First-principles data

monoclinic ZrO2 (P2_1/c, monoclinic), Ga–F complex (Ga(Zr)–F(i)), charge -2, on the O site with 3 Zr at 2.05 to 2.16 Å, atom: F with 3 Zr at 2.17 to 2.46 Å, 7 O at 2.38 to 2.80 Å and 1 Ga at 2.69 Å, part of the defect | DFT (r2SCAN) | Bader charge of F (ground state): -0.80 e
Pd-doped Mo(100) (one substitutional dopant, site 1.4 Å below the surface) | rev-vdW-DF2 (remark: this method missed its lab check on pure metals) | substitution energy (Pd taken from solid Pd, Mo returned to solid Mo): 0.63 eV | segregation energy (from the like site 4.6 Å deep, negative if this site is favored): -0.14 eV
amorphous In-Ga-O with In:Ga = 2:1, O atom (bonded to 1 In and 3 Ga; to 1 In and 2 Ga without the defect; 3.77 Å from the defect) at an O vacancy (charge +2; the missing O was bonded to 2 In and 2 Ga; nearest metals In at 1.8 Å, Ga at 2.1 Å, In at 2.2 Å, Ga at 2.6 Å and Ga at 3.4 Å) | HSE06 on r2SCAN geometries (remark: such values missed their lab check; a learned potential made the glass; includes a lasting rearrangement of the glass) | quadrupole coupling C_Q of ¹⁷O: 2.96 MHz
RuAl (Pm-3m), randomly placed F atoms on Ru sites, 6.1 per 100 lattice sites, or 12% of the Ru sites | DFT-PBEsol (remark: many defects may have changed form on relaxing; not fully relaxed) | root-mean-square displacement of the atoms from their lattice sites: 0.28 Å | largest principal strain against the perfect crystal at equal volume (in any cell, uncertain by up to 2 points): 0.2 %
Ga1 P1, Cl substitutional on P, charge 0, atom: P with 4 Ga at 2.37 to 2.66 Å, 3.7 Å from the defect | PBEsol ΔSCF on r2SCAN geometries (remark: such values missed their lab check, which had only other elements; one k-point can split like atoms by about 0.3 eV) | core-level P 2p binding-energy shift (relative to the perfect crystal): -0.11 eV
an N dangling bond (backed by two Si) with Se in place of the N near the interface of Si3N4 on the polar faces of GaN, 2.5 Å into the amorphous Si3N4 from interface 2, the N face, (000-1), of GaN against Si3N4 | hybrid DFT (HSE06) (remark: one site in one model) | net spin moment (charge state +1): 1 μB | length of the Se atom's shortest bond, to Si (charge state +1): 2.213 Å | intrinsic atomic orbital (IAO) charge of the Se atom (charge state +1): -0.19 e | largest Hirshfeld spin of one atom, on Se (charge state +1): 0.57 μB
the gas-phase dissociation Rh(iPr-amd)(C2H4)⁺ → Rh(iPr-amd)⁺ + C2H4, iPr-amd: N,N'-diisopropylacetamidinato | ωB97M-V//ωB97X-D3(BJ) (remark: not checked against measurements) | dissociation energy at 0 K: 1.57 eV
Si, N–S complex (N(Si)–S(Si)), charge 0, spin 1/2, about C3v symmetry, nucleus: Si with 4 Si at 2.36 to 2.37 Å, 5.92 Å from the atom with the most spin, mean of 6 alike | r2SCAN on HSE06 geometries (remark: the cell is far too small for this state; sensitive to the k-mesh) | net spin on the atom (in its Voronoi cell): 0.008 electrons
interstitial fluorine in a stack of amorphous HfO2 sandwiched between Ru(0001) electrodes, 7.4 Å from the outermost electrode plane at interface 1, in a-HfO2, 10.5×10¹³ cm⁻² | DFT (r2SCAN) (remark: one site in one model; includes another atom's leaving its site; includes a wider rearrangement of the stack; only one void was searched; not checked against measurements) | formation energy at the electrode's Fermi level (against F2 molecules): -4.75 eV
Co/Si-terminated CoSi2(110) with adsorbed CH2CNH | rev-vdW-DF2 | zero-point energy change on adsorption: 0.1 eV | net Bader charge on the adsorbate: -1.29 e | work function change on adsorption (one adsorbate per 1.21 nm²): -0.41 eV | highest harmonic wavenumber of the adsorbate: 3356 cm-1
Ru(0001), with a full layer of H in fcc hollows, C atom (in C4H9O; bonded to 2 H and 2 C; one of 2 alike) of reacted butanal (turned into C4H9O (with H from the slab, on Ru)), coverage 0.99 per nm² | PBEsol ΔSCF on r2SCAN+rVV10 geometries (remark: not checked against measurements; other products may be lower; the hole is probably overscreened in this small cell) | core-level C 1s binding-energy shift (relative to C bonded to 2 H and 2 C in gaseous butanal, a mean over 2 such atoms, after adding the adsorbate-free surface's work function): -1.37 eV
Al2O3-covered, arsenic-terminated GaAs(001), As atom (bonded to 1 As at 2.51 Å and 2 Ga at 2.52 to 2.56 Å; 0.0 Å from the defect's centre; 0.8 Å into the GaAs from the interface) at an As dangling bond (backed by two Ga) (charge +1; 0.8 Å into the GaAs from the interface) in a stack | PBEsol ΔSCF on HSE06 geometries (remark: atoms' shifts narrowly missed their lab check; one small model of the interface) | core-level As 3d binding-energy shift (relative to the same atom without the defect): 0.24 eV | initial-state part of the As 3d shift (relative to the same atom without the defect): 0.51 eV | final-state (screening) part of the As 3d shift (relative to the same atom without the defect): -0.27 eV
aqueous cleavage of the Si-Si bond of Si(OH)2-Si on an edge of a ten-atom silicon cage capped with H, as on a (100) face (a cluster model of silicon), by water (helped by H3PO4), with 3 extra explicit water molecules and 1 M etchant, via an associative route | ωB97M-V/C-PCM//B3LYP-D4 (remark: this method missed its lab check) | Gibbs energy barrier at 25 °C (largest rise from the reactants or any minimum reached first): 92.5 kJ/mol | log10 of the Eyring rate per bond in s⁻¹ (25 °C, 1 mol/L of etchant): -3.4
AlN(10-10), with one OH on each top Al and one H on each top N, Cl atom (bonded to B; accepting an H bond from O; one of 3 alike) of intact adsorbed BCl3, coverage 1.08 per nm² | r2SCAN+rVV10 (remark: the surface is metastable, as it has a lower form; a bond of the surface opens) | bond length Cl-B: 1.91 Å | hydrogen-bond length from H to its acceptor (accepted from O): 2.37 Å | height above the adsorbate-free surface's top heavy atom: 1.6 Å
amorphous In-Zn oxide (In:Zn = 1:3), O atom (neighbours Zn at 1.91 Å (which has 4 O), Zn at 2.02 Å (5 O), In at 2.07 Å (3 O); 3.0 Å from the defect) at an O vacancy holding one H (charge -1; as H on metal; the missing O was bonded to 3 In and 1 Zn; nearest metals Zn at 1.8 Å, In at 1.9 Å, Zn at 2.0 Å, In at 2.8 Å and In at 3.7 Å) | DFT (r2SCAN) (remark: such values missed their lab check; a learned potential made the glass; it may ionize in a larger cell; metals trap two of the electrons, and in HSE06 such forms are almost never as stable as charge +1; includes a lasting rearrangement of the glass) | quadrupole coupling C_Q of ¹⁷O: 5.52 MHz | field-gradient asymmetry η: 0.30
Sr replacing Pb at the 180° (110) DW in tetragonal-phase PbTiO3, coherently strained on SrTiO3, defect in the 0 charge state at (0, 0, 0) of the non-polar reference cell, areal defect density on the wall 1/91 Å⁻² | HSE06 on r2SCAN+rVV10 geometries (remark: not checked against measurements; may not be converged with the cell's length) | barrier for the wall to step through the defect (easier direction): 0.373 eV | barrier for the wall to step through the defect (harder direction): 0.374 eV | highest overall climb for the wall to pass the defect (easier direction): 0.534 eV | highest overall climb for the wall to pass the defect (harder direction): 0.534 eV | barrier for the same area of wall without the defect: 0.432 eV
surface reaction SiH4_ad → SiH3_ad + H_ad on Si-terminated MoSi2(112) (tetragonal phase) in the presence of 6.5 coadsorbed Br per nm², surface cell area 1.24 nm² | harmonic transition-state theory on rev-vdW-DF2 (remark: this method missed its lab check on clean surfaces' barriers; the layer has a lower arrangement that the search missed; the surface itself rearranges; the layer rearranges into a higher form than its reference, and a lower one may exist) | log10 of the reaction probability per collision from the gas (300 °C, if the layer doesn't block it): -6.3
Mg diffusion along the coincidence interface of Al(111) with Ti-terminated TiN(111), matched at 13:12 surface cells, rotated by 16.1°, TiN strained by -1.7% and -1.7% | RPBE (remark: the same calculation in r2SCAN missed its lab check; an idealized interface) | activation energy including any defect formation (along [-101]): 1.02 eV | activation energy including any defect formation (along [1-21]): 1.02 eV | activation energy in the easiest direction minus the bulk's: -0.16 eV | activation energy in the easiest direction minus the bulk's, plus the segregation energy: -0.31 eV
Ge–Si bond cleavage in GeH2(SiH3)-SiH3 (a cluster model of SiGe) by F⁻ in aqueous solution, 1 M etchant, +6 explicit H2O, direct reaction, no adduct formed | PBE0-D3(BJ)/SMD//B3LYP-D4 (remark: this method missed its lab check) | Gibbs energy of the reactant complex relative to the separated reactants (25 °C): 19.0 kJ/mol | Gibbs energy of the first intermediate relative to the separated reactants (with the bond broken and a new group on the center, 25 °C): 163.0 kJ/mol | Gibbs energy of the second intermediate relative to the separated reactants (with the bond broken and a new group on the center, 25 °C): 162.9 kJ/mol | Gibbs energy of the third transition state relative to the separated reactants (H transfer, 25 °C): 162.6 kJ/mol | Gibbs energy of the product complex relative to the separated reactants (25 °C): 64.3 kJ/mol
the second transition state in the aqueous cleavage of the Si-N bond of Si(CH3)(OH)2-NHSiH3 (a cluster model of SiCN) by two HF, 3 further explicit waters, etchant at 1 mol/L, its parts already together, associative path; at this point: Si-N breaks | B3LYP-D4/C-PCM | Si-N distance (bond to the leaving group): 2.518 Å | magnitude of the imaginary frequency: 90 cm-1
Al_Cd-doped wurtzite CdS (P63mc, 2.78% of Cd sites, 5.5×10²⁰ cm⁻³), ordered array of charge-neutral dopants, undoped lattice constants from r2SCAN+rVV10 | DFT (r2SCAN) (remark: the same calculation in HSE06 missed its lab check) | change from spin-orbit coupling in the optical effective mass (undoped host with as many electrons in rigid bands): 0.0 %
gaseous Ga(C4H10NO)(tBu)2 (C4H10NO has SMILES CNCCC[O-]), from the crystal with space group Pbcn, 8 formula units per primitive cell | rev-vdW-DF2 | dipole moment: 4.78 D | mean Ga-O bond length: 1.870 Å | mean Ga-C bond length: 2.022 Å | mean Ga-N bond length: 2.171 Å
interstitial O in amorphous In-Zn oxide (In:Zn = 1:2), at a site where it rests at charge 0 as a peroxide ion, with O bonded to Zn at 1.97 Å, Zn at 2.08 Å, and O bonded to In at 2.13 Å, In at 2.23 Å, Zn at 2.42 Å | HISS (remark: a learned potential made the glass; not checked against measurements, and a related check on crystals missed; a single hole may be bound too weakly; one site in one model; includes a lasting rearrangement of the glass) | effective correlation energy U: -1.06 eV
Ga1 Sb1, gallium–antimony divacancy (V(Ga)–V(Sb)), ground-state configuration in each charge state | hybrid DFT (HSE06) (remark: a charge isn't stable at this strain; not checked against measurements) | transition level above the valence band top at +2% biaxial strain in the (001) plane in the most favourable orientation (0/-2): 0.407 eV